Calculations on MgZn2Te3 (No. 44) with DFT (PBEsol) yield a lowest zone-center optical phonon frequency (negative if imaginary) of 48.73 cm^-1, a direction-averaged optical dielectric constant of 7.719 and a n_∞ (orientational average) of 2.778.

Calculations on ordered GaSe0.75S0.25 (No. 156) with PBE+D3(BJ) yield a lowest zone-center optical phonon frequency (negative if imaginary) of 19.40 cm^-1.